Computed values

Formula, Space group, Functional, Result, experimental value
europium neptunium nitride EuNpN3, Imma, HSE06 hybrid DFT, theoretical minimum direct band gap 0.47 eV, -
MgZr4P6O24, Pc, HSE06 hybrid DFT, theoretical minimum direct band gap 6.39 eV; theoretical fundamental gap including spin–orbit effects 6.36 eV, -
potassium copper niobium selenide K3Cu3Nb2Se8, C2/c, HSE06 hybrid DFT, theoretical minimum direct band gap 2.54 eV; theoretical fundamental gap including spin–orbit effects 2.42 eV, -
Sr2Ba2P2O, I4/mmm, HSE06 hybrid DFT, theoretical minimum direct band gap 1.24 eV; theoretical fundamental gap including spin–orbit effects 1.20 eV, -
NbW2Se2S4, R3m, HSE06 hybrid DFT, theoretical minimum direct band gap 0.11 eV, -
Tl6UO6, R-3, r2SCAN meta-GGA, theoretical minimum direct band gap 2.04 eV; theoretical fundamental gap including spin–orbit effects 1.85 eV, -
magnesium selenide (MgSe), I4/m, HSE06 hybrid DFT, theoretical minimum direct band gap 3.75 eV; theoretical fundamental gap including spin–orbit effects 3.69 eV, "MgSe (zinc blende, F-43m): band gap = 4.05 eV (300 K)"
rubidium strontium neptunium telluride Rb3Sr2NpTe6, C2/m, HSE06 hybrid DFT, theoretical minimum direct band gap 0.74 eV, -
FeNa4SbO6, C2, HSE06 hybrid DFT, theoretical minimum direct band gap 3.79 eV; theoretical fundamental gap including spin–orbit effects 3.72 eV, -
barium plutonium oxide BaPu2O4, Fd-3m, HSE06 hybrid DFT, theoretical minimum direct band gap 1.16 eV, -
ZnTi(SO4)3, R3c, HSE06 hybrid DFT, theoretical minimum direct band gap 4.13 eV; theoretical fundamental gap including spin–orbit effects 4.10 eV, -
strontium tungsten oxide (SrWO4), Cmc2_1, HSE06 hybrid DFT, theoretical minimum direct band gap 4.05 eV; theoretical fundamental gap including spin–orbit effects 3.69 eV; theoretical min. direct gap (incl. SOC) 3.98 eV, -